Calculated properties

Compound; Space group; Case; Functional; Mean density of states in a window of roughly ±0.4 eV centred on E_F [states/eV per atom]
hcp Cu; P63/mmc; Zn substituting for Cu, under -1.2% of biaxial strain in the (0001) plane, 6.25% Zn; DFT-r2SCAN; 0.296
Sr₄Nb₂TiPbO₁₂; P4/mmm; -; DFT-PBE; 0.114
Au-Ag-In compound Au₃Ag₄In₅; Cm; -; DFT-r2SCAN; 0.277
hcp Mg; P63/mmc; -; SCAN; 0.358
WMoGe₂Si₂; P4mm; neutral point defect V(Si) (next to 5 Ge, 4 Mo and 1 W), simulation box of 24 atoms; DFT-PBEsol; 0.371
C15 SrAl₂; -; point defect Ba(Sr), x_Ba = 25%; PBE+D3; 0.506
Si₇C; Amm2; neutral point defect V(Si) (site 2 of 5), simulation box of 32 atoms; DFT-PBE; 0.171
LaYB4C4; P4/m; -; DFT-PBEsol; 0.182
platinum bismuth antimonide (Pt₂Bi₃Sb); R-3; -; DFT-r2SCAN; 0.286
lanthanum iridium silicide (LaIrSi₃); I4mm; -; DFT-r2SCAN; 0.284
hafnium zirconium titanium silicide (HfZrTi₂Si₈); Cm; point defect W(Ti), on 1 of 4 sublattice sites; DFT (LDA); 0.373
Sn₄As₃P; Pm-3m; -; DFT-r2SCAN; 0.319